DFT results

compound & system & theory & remark & 0 K thermochemical limit for the reaction [eV] \\
\hline
dissociative ionization of gaseous WO$_{2}$S into WOS + O⁺ + 2 e⁻ by electron impact & - & CCSD(T)//ωB97X-D3(BJ) & not checked against measurements; a ground state's spin is unsure & 19.92 \\
gas-phase ion-pair formation e⁻ + HfCl2(NEt2) → HfCl(NEt2)⁺ (rearranged) + Cl⁻ + e⁻ & - & r²SCAN-D4//ωB97X-D3(BJ) & not checked against measurements & 7.72 \\
gas-phase dissociative electron attachment e⁻ + Si(nBu)F3 → SiF3⁻ + nBu & - & B2GP-PLYP-D3(BJ)//ωB97X-D3(BJ) & not checked against measurements & 1.84 \\
the gas-phase dissociative electron attachment e⁻ + CHF2CF2 → CHF2CF⁻ + F & parent molecule: 1,1,2,2-tetrafluoroethyl radical & ωB97M-V//ωB97X-D3(BJ) & not checked against measurements & 3.26 \\
the gas-phase dissociative ionization e⁻ + Nb(NMe2)5 → Nb(NMe2)4⁺ + NMe2 + 2 e⁻ & - & ωB97M-V//ωB97X-D3(BJ) & not checked against measurements & 7.05 \\
gas-phase dissociative electron attachment e⁻ + SnMe3(OH) → SnMe3⁻ + OH & - & PBE0-D3(BJ)//ωB97X-D3(BJ) & not checked against measurements & 2.47 \\
gas-phase electron-impact dissociative ionization e + C$_{2}$F$_{6}$ → CF$_{3}$⁺ + CF$_{3}$ + 2e & parent molecule: hexafluoroethane & CCSD(T)//ωB97X-D3(BJ) & - & 13.23 \\
gas-phase dissociative electron attachment e⁻ + Ga(NMe2) → Ga⁻ + NMe2 & - & ωB97M-V//ωB97X-D3(BJ) & not checked against measurements; an atom's spin-orbit lowering may be too small & 2.89 \\
gas-phase dissociative electron attachment e⁻ + W(NtBu)(NMe2) → W(NtBu) + NMe2⁻ & - & ωB97M-V//ωB97X-D3(BJ) & not checked against measurements; a ground state's spin is unsure & 2.88 \\
reaction SiHFBrI(g) + e⁻ → SiHFI⁺(g) + Br⁻(g) + e⁻ & - & ωB97M-V//ωB97X-D3(BJ) & not checked against measurements & 8.40 \\
ion-pair process e⁻ + TiF(NH$_{3}$) → [TiF]⁻ + [NH$_{3}$]⁺ + e⁻ (gas phase) & - & ωB97M-V//ωB97X-D3(BJ) & not checked against measurements; a ground state's spin is unsure & 10.02 \\
dissociative electron capture by gaseous ZrCl$_{4}$(C$_{2}$H$_{4}$) to give ZrCl$_{3}$(C$_{2}$H$_{4}$)⁻ and atomic chlorine & - & B2GP-PLYP-D3(BJ)//ωB97X-D3(BJ) & not checked against measurements & 1.59 \\
gas-phase dissociative ionization e⁻ + SiMe2(NCO) → SiMe2⁺ + NCO + 2 e⁻ & - & PBE0-D3(BJ)//ωB97X-D3(BJ) & not checked against measurements & 11.82 \\
gas-phase dissociative ionization e⁻ + BCl3(PMe3) → BCl2(PMe3)⁺ + Cl + 2 e⁻ & - & r²SCAN-D4//ωB97X-D3(BJ) & not checked against measurements & 9.97 \\
the gas-phase dissociative ionization e⁻ + CHF=CH → C2HF⁺ + H + 2 e⁻ & parent molecule: 2-fluorovinyl radical & B2GP-PLYP-D3(BJ)//ωB97X-D3(BJ) & not checked against measurements & 13.08 \\
gas-phase dissociative electron attachment e⁻ + CuCp(PF3) → Cu(PF3)⁻ + Cp & - & B2GP-PLYP-D3(BJ)//ωB97X-D3(BJ) & not checked against measurements & 2.81 \\
the gas-phase dissociative electron attachment e⁻ + SnMe3(CH2Ph) → SnMe2(CH2Ph)⁻ + CH3 & - & B2GP-PLYP-D3(BJ)//ωB97X-D3(BJ) & not checked against measurements & 1.02 \\
dissociative electron capture by gaseous InH$_{2}$F to give InHF⁻ and atomic hydrogen & - & r²SCAN-D4//ωB97X-D3(BJ) & not checked against measurements & 0.92 \\
gas-phase dissociative ionization e⁻ + Hf(vinyl)Cl3 → Hf(vinyl)Cl2⁺ + Cl + 2 e⁻ & - & ωB97M-V//ωB97X-D3(BJ) & not checked against measurements & 12.16 \\
gas-phase dissociative ionization e⁻ + GaEt2Cl → GaEt2⁺ + Cl + 2 e⁻ & - & B2GP-PLYP-D3(BJ)//ωB97X-D3(BJ) & not checked against measurements & 10.43 \\
NCO⁺ + Ti(NCO)$_{3}$ + 2e⁻ fragmentation channel of gas-phase Ti(NCO)$_{4}$ under electron impact & - & B2GP-PLYP-D3(BJ)//ωB97X-D3(BJ) & not checked against measurements & 16.09 \\
NH$_{2}$⁺ + TiCl(NH$_{2}$)$_{2}$ + 2e⁻ fragmentation channel of gas-phase TiCl(NH$_{2}$)$_{3}$ under electron impact & - & CCSD(T)//ωB97X-D3(BJ) & not checked against measurements; some of this molecule's thresholds have a large triples correction & 14.86 \\
gas-phase dissociative ionization e⁻ + Rh(iPr-amd)(CO)2 → Rh(CO)2 + iPr-amd⁺ (rearranged) + 2 e⁻ & iPr-amd: N,N'-diisopropylacetamidinato & ωB97M-V//ωB97X-D3(BJ) & not checked against measurements & 9.46 \\
gas-phase dissociative electron attachment e⁻ + SiEtF3 → SiEtF2⁻ + F & - & B2GP-PLYP-D3(BJ)//ωB97X-D3(BJ) & not checked against measurements & 5.45 \\